Simulation summary

m-hafnium dioxide, Os atom occupying a Hf lattice site (Os_Hf), net spin 0 μB at charge -2 and 1 μB at charge -3 by HSE06 (remark: one charge is never the lowest (negative U)) => ΔQ (-2/-3) 17.91 amu^½ Å, largest shift in atomic position between the relaxed -2 and -3 charge states 1.23 angstrom